DFT results

- KRhBr6 [R-3]: PBEsol+DMFT largest long-lived d-shell local moment in the paramagnetic state 0.130 Bohr magnetons, instantaneous d-shell moment (maximum over sites) 1.244 Bohr magnetons, quasiparticle mass enhancement 1.034
- C5N4 [R3c]: r²SCAN+D3(BJ) volume 13.8 Å3/atom
- CoSb2-type iridium dinitride, -1.5% biaxial strain in the (100) plane: PET-MAD-S 1.6 (machine-learned potential) volume 9.0 Å3/atom
- Rb2PbF2I4 [I4/mmm], on the lattice of Cs2PbF2I4: r2SCAN (remark: doubtful) directionally averaged hole effective mass (harmonic mean) 0.867 m_0